{"compound": "Hf5Zn3", "space_group": "P4/mmm", "method": "r²SCAN", "mean atomic volume [Å3/atom]": 19.0}